First-principles data

(BF3)(PF3) (P21/m) was studied in r²SCAN+rVV10, where its formation energy equals -2.7 eV/atom.